{"formula": "In1 N3 Sc2", "sg": "Cmcm", "case": "(001) slab, slab thickness = 9.1 Å", "xc": "HSEsol", "computed smallest direct gap [eV]": 2.606}
{"formula": "Al2 N4 Sc1 Y1", "sg": "R3m", "case": "(11-20) slab, slab thickness = 6.2 Å", "xc": "r2SCAN meta-GGA", "computed smallest direct gap [eV]": 1.978}